DFT results

At the r2SCAN+rVV10 on r2SCAN geometries level, an extra Na atom in hydrogenated amorphous silicon, with 10% H (charge +1, mean over cells) (remark: not checked against measurements; a learned potential made the glass; a saddle is unconfirmed) shows an activation barrier for moving 10 Å from the ground-state site of 1.96 eV. According to r2SCAN with HSE06 band edges, a tungsten interstitial defect in orthorhombic HfO2 (No. 29) (under the most favourable growth conditions for the dopant, Δμ_W = 0 eV relative to the elemental phase) (remark: a lower state may be missing; not checked against measurements) has an E_f(q = +3, E_F = E_VBM) of -2.40 eV, an E_f(q = +2, E_F = E_VBM) of 0.41 eV, an E_f(q = +1, E_F = E_VBM) of 4.07 eV, an E_f(q = 0, E_F = E_VBM) of 8.35 eV and a defect formation energy at mid-gap of 6.49 eV.